First-principles data

La2Ni4GeP3 (space group P4mm), neutral P-on-Ni antisite (next to 2 Ge and 2 P), 30-atom cell, from the pure elements; PET-OMat-S (machine-learned potential); E_f: 1.7 eV
YPd8Cu4 (space group C2/m), neutral Pd vacancy defect (VPd) (14-fold site), 26-atom supercell, referenced to the pure elements; PET-MAD-S 1.6 (machine-learned potential); E_f: 1.4 eV